We ran DFT (PBEsol) on Ca4Pd2Au (R-3m) and found that its lowest zone-center optical phonon frequency (negative if imaginary) is 55.78 cm-1.

When Al<sub>12</sub>Ru (#204) is calculated with DFT (PBEsol), the lowest zone-center optical phonon frequency (negative if imaginary) is 148.0 cm-1.

We ran DFT (r2SCAN) on Ni<sub>5</sub>Pt<sub>6</sub>Co (#65) and found that its lowest zone-center optical phonon frequency (negative if imaginary) is -168.4 cm-1.

When HgCd<sub>2</sub>S<sub>2</sub>Te (#119) is calculated with SevenNet-l3i5 (machine-learned potential), the lowest zone-center optical phonon frequency (negative if imaginary) is 33.48 cm-1.

When Zr<sub>2</sub>N<sub>2</sub>O (#139) is calculated with SevenNet-l3i5+D3(BJ) (machine-learned potential), the lowest zone-center optical phonon frequency (negative if imaginary) is 146.1 cm-1.

We ran EAM (force field) on CuPd<sub>8</sub> (#139) and found that its lowest zone-center optical phonon frequency (negative if imaginary) is 107.3 cm-1.

We ran PET-MAD-S 1.6 (machine-learned potential) on BiGaPt<sub>2</sub>Hf<sub>2</sub> (#122) and found that its lowest zone-center optical phonon frequency (negative if imaginary) is 74.61 cm-1.

We ran DFT (PBEsol) on Zn<sub>3</sub>Ni<sub>7</sub> (#12) and found that its lowest zone-center optical phonon frequency (negative if imaginary) is 103.6 cm-1.

When ordered In<sub>0.5</sub>Ga<sub>1.5</sub>NAs (#160) is calculated with DFT (PBEsol), the lowest zone-center optical phonon frequency (negative if imaginary) is 28.99 cm-1.

We ran SevenNet-l3i5 (machine-learned potential) on PdNi (P3m1) and found that its lowest zone-center optical phonon frequency (negative if imaginary) is 40.05 cm-1.

When CrCo2 (Cmcm) is calculated with DFT (PBEsol), the lowest zone-center optical phonon frequency (negative if imaginary) is 152.8 cm-1.

We ran MACE-MPA-0+D3(BJ) (machine-learned potential) on BiNO<sub>4</sub> (#39) and found that its lowest zone-center optical phonon frequency (negative if imaginary) is 54.47 cm-1.

When TaNbWSi6 (Fmm2) is calculated with DFT (PBEsol), the lowest zone-center optical phonon frequency (negative if imaginary) is 119.4 cm-1.

When InAu<sub>3</sub>Y<sub>3</sub>Mg<sub>2</sub> (#38) is calculated with PET-OMat-S (machine-learned potential), the lowest zone-center optical phonon frequency (negative if imaginary) is 62.21 cm-1.

When Sn<sub>2</sub>Co<sub>4</sub>ScGe<sub>4</sub> (#121) is calculated with PET-OMat-S (machine-learned potential), the lowest zone-center optical phonon frequency (negative if imaginary) is 55.83 cm-1.

We ran DFT (PBEsol) on PdPtGe (P3m1) and found that its lowest zone-center optical phonon frequency (negative if imaginary) is 80.13 cm-1.

When CrPt5 (Cmmm) is calculated with DFT (PBEsol), the lowest zone-center optical phonon frequency (negative if imaginary) is 96.83 cm-1.

We ran PET-OMat-S (machine-learned potential) on CuAgSc<sub>4</sub> (#123) and found that its lowest zone-center optical phonon frequency (negative if imaginary) is 76.40 cm-1.

We ran DFT (PBEsol) on CaPtGeSi2 (I4mm) and found that its lowest zone-center optical phonon frequency (negative if imaginary) is 98.75 cm-1.

When AlCa<sub>2</sub>Sr (#123) is calculated with DFT (PBEsol), the lowest zone-center optical phonon frequency (negative if imaginary) is 65.80 cm-1.

We ran PET-MAD-S 1.6+D3(BJ) (machine-learned potential) on GaAl2BN4 (I-4) and found that its lowest zone-center optical phonon frequency (negative if imaginary) is 291.6 cm-1.

We ran DFT (r2SCAN) on AlNi<sub>2</sub>Pt<sub>3</sub> (#65) (remark: doubtful: the result may have an error that comes from the set-up or the analysis) and found that its lowest zone-center optical phonon frequency (negative if imaginary) is -397.7 cm-1.

We ran MACE-MPA-0 (machine-learned potential) on AlCsSe<sub>2</sub> (#15) and found that its lowest zone-center optical phonon frequency (negative if imaginary) is 23.37 cm-1.

When AlAu<sub>2</sub>Ca (#166) is calculated with MACE-MPA-0 (machine-learned potential), the lowest zone-center optical phonon frequency (negative if imaginary) is 76.11 cm-1.